First-principles data

According to r²SCAN+U, tetragonal NiPtSbO6 (space group P4_2nm) has a plasma frequency of 0.59 eV, a rms Fermi velocity of 0.92 ×10⁵ m/s, a resistivity times mean free path of 141 ×10⁻¹⁶ Ω m², a lowest plasma frequency of 0.51 eV, a highest plasma frequency of 0.62 eV and a resistivity times mean free path along best axis of 129 ×10⁻¹⁶ Ω m². According to r2SCAN meta-GGA, orthorhombic La6AgAl2 (space group Immm) has a plasma frequency of 1.80 eV, a rms Fermi velocity of 2.00 ×10⁵ m/s, a resistivity times mean free path of 33.0 ×10⁻¹⁶ Ω m², a lowest plasma frequency of 1.38 eV, a highest plasma frequency of 2.05 eV and a resistivity times mean free path along best axis of 25.2 ×10⁻¹⁶ Ω m². According to r2SCAN meta-GGA, Y2RhGe3 (space group Pmm2) has a plasma frequency of 3.55 eV, a rms Fermi velocity of 4.60 ×10⁵ m/s, a resistivity times mean free path of 20.1 ×10⁻¹⁶ Ω m², a lowest plasma frequency of 2.84 eV, a highest plasma frequency of 4.06 eV and a resistivity times mean free path along best axis of 16.6 ×10⁻¹⁶ Ω m². According to r2SCAN meta-GGA, cubic Ru2HfIn (space group Fm-3m) has a plasma frequency of 4.14 eV, a rms Fermi velocity of 3.39 ×10⁵ m/s and a resistivity times mean free path of 10.5 ×10⁻¹⁶ Ω m². According to r2SCAN meta-GGA, tetragonal Zr3Te (space group I-4) has a plasma frequency of 1.36 eV, a rms Fermi velocity of 1.55 ×10⁵ m/s, a resistivity times mean free path of 44.4 ×10⁻¹⁶ Ω m², a lowest plasma frequency of 1.20 eV, a highest plasma frequency of 1.44 eV and a resistivity times mean free path along best axis of 40.8 ×10⁻¹⁶ Ω m². At the r2SCAN meta-GGA level, monoclinic MgIn (space group C2/m) shows a plasma frequency of 8.57 eV, a rms Fermi velocity of 13.1 ×10⁵ m/s, a resistivity times mean free path of 9.13 ×10⁻¹⁶ Ω m², a lowest plasma frequency of 7.36 eV, a highest plasma frequency of 9.29 eV and a resistivity times mean free path along best axis of 8.02 ×10⁻¹⁶ Ω m². At the r2SCAN meta-GGA level, trigonal ScCu2As2 (space group P-3m1) shows a plasma frequency of 4.80 eV, a rms Fermi velocity of 6.16 ×10⁵ m/s, a resistivity times mean free path of 13.7 ×10⁻¹⁶ Ω m², a lowest plasma frequency of 4.72 eV, a highest plasma frequency of 4.84 eV and a resistivity times mean free path along best axis of 13.4 ×10⁻¹⁶ Ω m². At the r2SCAN meta-GGA level, tetragonal V2Ni9Sb (space group P4/mmm) shows a plasma frequency of 2.05 eV, a rms Fermi velocity of 1.54 ×10⁵ m/s, a resistivity times mean free path of 19.9 ×10⁻¹⁶ Ω m², a lowest plasma frequency of 1.42 eV, a highest plasma frequency of 2.30 eV and a resistivity times mean free path along best axis of 15.8 ×10⁻¹⁶ Ω m². At the r2SCAN meta-GGA level, Mg9In2Bi (space group P4/mmm) shows a plasma frequency of 6.57 eV, a rms Fermi velocity of 9.97 ×10⁵ m/s, a resistivity times mean free path of 11.8 ×10⁻¹⁶ Ω m², a lowest plasma frequency of 5.90 eV, a highest plasma frequency of 6.88 eV and a resistivity times mean free path along best axis of 10.9 ×10⁻¹⁶ Ω m². At the r2SCAN meta-GGA level, monoclinic La6RuAg2 (space group P2_1/c) shows a plasma frequency of 1.87 eV, a rms Fermi velocity of 2.12 ×10⁵ m/s, a resistivity times mean free path of 31.9 ×10⁻¹⁶ Ω m², a lowest plasma frequency of 1.63 eV, a highest plasma frequency of 2.17 eV and a resistivity times mean free path along best axis of 25.0 ×10⁻¹⁶ Ω m². At the r2SCAN meta-GGA level, orthorhombic Ta4PtC2 (space group Cmcm) shows a plasma frequency of 3.41 eV, a rms Fermi velocity of 4.14 ×10⁵ m/s, a resistivity times mean free path of 19.4 ×10⁻¹⁶ Ω m², a lowest plasma frequency of 2.36 eV, a highest plasma frequency of 4.69 eV and a resistivity times mean free path along best axis of 11.5 ×10⁻¹⁶ Ω m². At the r2SCAN meta-GGA level, Y2RuAl3 (space group P63/mmc) shows a plasma frequency of 2.43 eV, a rms Fermi velocity of 2.98 ×10⁵ m/s, a resistivity times mean free path of 26.6 ×10⁻¹⁶ Ω m², a lowest plasma frequency of 2.03 eV, a highest plasma frequency of 2.61 eV and a resistivity times mean free path along best axis of 23.5 ×10⁻¹⁶ Ω m². At the r2SCAN meta-GGA level, monoclinic LaMgCu (space group C2/m) shows a plasma frequency of 3.23 eV, a rms Fermi velocity of 3.68 ×10⁵ m/s, a resistivity times mean free path of 18.4 ×10⁻¹⁶ Ω m², a lowest plasma frequency of 2.35 eV, a highest plasma frequency of 4.00 eV and a resistivity times mean free path along best axis of 13.0 ×10⁻¹⁶ Ω m². According to r2SCAN meta-GGA, MgPt7Sb2 (space group I4/mmm) has a plasma frequency of 5.35 eV, a rms Fermi velocity of 6.68 ×10⁵ m/s, a resistivity times mean free path of 12.2 ×10⁻¹⁶ Ω m², a lowest plasma frequency of 5.25 eV, a highest plasma frequency of 5.55 eV and a resistivity times mean free path along best axis of 11.3 ×10⁻¹⁶ Ω m². At the r2SCAN meta-GGA level, tetragonal Sc2InGa2 (space group P4/mbm) shows a plasma frequency of 3.51 eV, a rms Fermi velocity of 4.02 ×10⁵ m/s, a resistivity times mean free path of 17.2 ×10⁻¹⁶ Ω m², a lowest plasma frequency of 3.25 eV, a highest plasma frequency of 3.63 eV and a resistivity times mean free path along best axis of 16.5 ×10⁻¹⁶ Ω m². According to r2SCAN meta-GGA, Mo3N2 (space group R-3c) has a plasma frequency of 4.17 eV, a rms Fermi velocity of 3.47 ×10⁵ m/s, a resistivity times mean free path of 10.6 ×10⁻¹⁶ Ω m², a lowest plasma frequency of 3.69 eV, a highest plasma frequency of 4.39 eV and a resistivity times mean free path along best axis of 10.1 ×10⁻¹⁶ Ω m².